First-principles data

Compound & System & Method & Remark & Result \\
\hline
a 4-atom In cluster on graphene & lowest flat-lying form & r²SCAN+rVV10 & - & minimum In-In interatomic distance in the cluster 3.00 Å; closest contact with a surface C atom 3.09 Å; sum of the Bader charges of the cluster atoms 0.53 e; total Hirshfeld spin moment of the cluster 0.4 μB; cluster adhesion energy referenced to the unrelaxed gas-phase cluster in its supported shape (positive means bound) 0.77 eV \\
adsorbed In cluster of size n = 3 on an isolated MoS$_{2}$ monolayer with a 1/16 fraction of S vacancies in its top S plane & energetically preferred 3D or upright adsorption geometry & r²SCAN+rVV10 & the heaped form may be barely stable, or a saddle & minimum In-In interatomic distance in the cluster 3.08 Å; closest contact with a surface S atom 2.74 Å; sum of the Bader charges of the cluster atoms 1.29 e; total Hirshfeld spin moment of the cluster 1.0 μB; cluster adhesion energy referenced to the unrelaxed gas-phase cluster in its supported shape (positive means bound) 1.77 eV \\
3 In atoms clustered on an α-cristobalite SiO$_{2}$(101) surface having 4.9 single surface hydroxyls (one OH per Si) per nm² & most stable flat-lying geometry & r²SCAN+rVV10 & may include a change of the surface itself & minimum In-In interatomic distance in the cluster 2.89 Å; closest contact with a surface H atom 2.75 Å; sum of the Bader charges of the cluster atoms 0.22 e; total Hirshfeld spin moment of the cluster 0.9 μB; cluster adhesion energy referenced to the unrelaxed gas-phase cluster in its supported shape (positive means bound) 0.71 eV \\
supported In_2 cluster on bare α-Al$_{2}$O$_{3}$(0001) & most stable flat-lying geometry & r²SCAN+rVV10 & - & minimum In-In interatomic distance in the cluster 3.76 Å; closest contact with a surface O atom 2.39 Å; sum of the Bader charges of the cluster atoms 0.71 e; total Hirshfeld spin moment of the cluster 0.0 μB; cluster adhesion energy referenced to the unrelaxed gas-phase cluster in its supported shape (positive means bound) 3.10 eV \\